Computed values

## Fe2NbGe (space group Fm-3m)
r2SCAN results
bare Drude plasma energy: 3.72 eV
energy of the lowest-lying plasmon: 16.67 eV
percentage of solar radiation absorbed by an opaque slab: 46 %
daylight transmittance of a 10 nm film: 22 %
absorptive part ε_2 of the interband dielectric function averaged from 800 to 2500 nm: 24

## Th4P3S (space group R-3m)
r2SCAN results
bare Drude plasma energy: 5.10 eV
energy of the lowest-lying plasmon: 12.78 eV
plasmonic figure of merit −ε′/ε″ at 633 nm: 0.63
percentage of solar radiation absorbed by an opaque slab: 43 %
daylight transmittance of a 10 nm film: 71 %
energy width ΔE of the hyperbolic window: 0.00 eV

## YNi2Al (space group R-3m)
r2SCAN results
bare Drude plasma energy: 5.59 eV
smallest principal value of unscreened ħω_p: 4.08 eV
energy of the lowest-lying plasmon: 14.20 eV
plasmonic figure of merit −ε′/ε″ at 633 nm: 0.37
percentage of solar radiation absorbed by an opaque slab: 35 %
daylight transmittance of a 10 nm film: 28 %

## HfZrFeCo (space group F-43m)
r2SCAN results
bare Drude plasma energy: 4.69 eV
energy of the lowest-lying plasmon: 14.58 eV
percentage of solar radiation absorbed by an opaque slab: 47 %
daylight transmittance of a 10 nm film: 20 %
absorptive part ε_2 of the interband dielectric function averaged from 800 to 2500 nm: 17

## CaPtSn2 (space group Cmcm)
r2SCAN results
bare Drude plasma energy: 4.62 eV
smallest principal value of unscreened ħω_p: 4.39 eV
energy of the lowest-lying plasmon: 13.43 eV
percentage of solar radiation absorbed by an opaque slab: 44 %
daylight transmittance of a 10 nm film: 24 %
energy width ΔE of the hyperbolic window: 0.00 eV

## CuAl2Se4 (space group P-42m)
r2SCAN results
bare Drude plasma energy: 2.53 eV
smallest principal value of unscreened ħω_p: 1.22 eV
energy of the lowest-lying plasmon: 1.44 eV
above-plasmon transparency window width: 0.00 eV
percentage of solar radiation absorbed by an opaque slab: 74 %
daylight transmittance of a 10 nm film: 89 %

## NiRh2Zn3 (space group P-3m1)
r2SCAN results
bare Drude plasma energy: 5.57 eV
smallest principal value of unscreened ħω_p: 5.15 eV
energy of the lowest-lying plasmon: 13.82 eV
plasmonic figure of merit −ε′/ε″ at 633 nm: 0.18
percentage of solar radiation absorbed by an opaque slab: 38 %
daylight transmittance of a 10 nm film: 26 %

## Ni6Si2P (space group P-62m)
r2SCAN results
bare Drude plasma energy: 4.00 eV
smallest principal value of unscreened ħω_p: 3.63 eV
energy of the lowest-lying plasmon: 21.32 eV
plasmonic figure of merit −ε′/ε″ at 633 nm: 0.14
percentage of solar radiation absorbed by an opaque slab: 44 %
daylight transmittance of a 10 nm film: 22 %